{"formula": "fluorine–chlorine neutral-atom pair in isolation", "case": "in the lowest electronic state located", "xc": "scalar-relativistic r2SCAN", "HOMO energy at 1.4 Å [eV]": -7.31, "HOMO energy at 1.5 Å [eV]": -7.73}
{"formula": "potassium–rubidium neutral-atom pair in isolation", "case": "in the lowest electronic state located", "xc": "scalar-relativistic r2SCAN", "HOMO energy at 0.25 Å [eV]": -3.95, "HOMO energy at 0.3 Å [eV]": -3.69, "HOMO energy at 0.35 Å [eV]": -3.45, "HOMO energy at 0.4 Å [eV]": -2.95, "HOMO energy at 0.45 Å [eV]": -5.48, "HOMO energy at 0.5 Å [eV]": -5.19}
{"formula": "oxygen–indium neutral-atom pair in isolation", "case": "in the lowest electronic state located", "xc": "scalar-relativistic r2SCAN", "HOMO energy at 0.2 Å [eV]": -5.09, "HOMO energy at 0.25 Å [eV]": -4.60, "HOMO energy at 0.3 Å [eV]": -4.46, "HOMO energy at 0.35 Å [eV]": -4.20, "HOMO energy at 0.4 Å [eV]": -3.40, "HOMO energy at 0.45 Å [eV]": -2.64}
{"formula": "bromine–cesium neutral-atom pair in isolation", "case": "in the lowest electronic state located", "xc": "scalar-relativistic r2SCAN", "HOMO energy at 0.7 Å [eV]": -3.62, "HOMO energy at 0.8 Å [eV]": -3.12, "HOMO energy at 0.9 Å [eV]": -2.80, "HOMO energy at 1 Å [eV]": -2.42, "HOMO energy at 1.1 Å [eV]": -2.05, "HOMO energy at 1.2 Å [eV]": -2.58}
{"formula": "fluorine–tungsten neutral-atom pair in isolation", "case": "in the lowest electronic state located", "xc": "scalar-relativistic r2SCAN", "HOMO energy at 1.1 Å [eV]": -3.85, "HOMO energy at 1.2 Å [eV]": -3.71, "HOMO energy at 1.3 Å [eV]": -3.71, "HOMO energy at 1.4 Å [eV]": -3.80, "HOMO energy at 1.5 Å [eV]": -4.19, "HOMO energy at 1.6 Å [eV]": -3.78}
{"formula": "an isolated pair of neutral H and Ca atoms", "case": "lowest electronic state found", "xc": "scalar-relativistic r2SCAN", "HOMO energy at 1.2 Å [eV]": -3.03, "HOMO energy at 1.3 Å [eV]": -3.07, "HOMO energy at 1.4 Å [eV]": -3.12, "HOMO energy at 1.5 Å [eV]": -3.18}
{"formula": "molybdenum–palladium neutral-atom pair in isolation", "case": "in the lowest electronic state located", "xc": "scalar-relativistic r2SCAN", "HOMO energy at 2.2 Å [eV]": -4.46}
{"formula": "an isolated pair of neutral Be and Ru atoms", "case": "lowest electronic state found", "xc": "scalar-relativistic r2SCAN", "HOMO energy at 0.9 Å [eV]": -3.93, "HOMO energy at 1 Å [eV]": -3.73, "HOMO energy at 1.1 Å [eV]": -4.74, "HOMO energy at 1.2 Å [eV]": -4.98, "HOMO energy at 1.3 Å [eV]": -5.18, "HOMO energy at 1.4 Å [eV]": -5.17}